Simulation summary

[hybrid DFT (HSE06)] monoclinic HfO₂, lanthanum-scandium pair (La_Hf–Sc_Hf), charge -1, spin 1/2, about C1 symmetry, nucleus: O with 1 Sc at 2.04 Å, 1 Hf at 2.07 Å, 1 O at 2.11 Å and 1 La at 2.35 Å, with the most spin (remark: this charge is never the stable one): smallest-magnitude principal value of the ¹⁷O hyperfine tensor = 19.2 MHz, ¹⁷O A-tensor eigenvalue of intermediate magnitude = 20.4 MHz, oxygen-17 hyperfine interaction tensor eigenvalue farthest from zero = -222 MHz, core-polarization contribution to the ¹⁷O isotropic hyperfine coupling constant = 69.3 MHz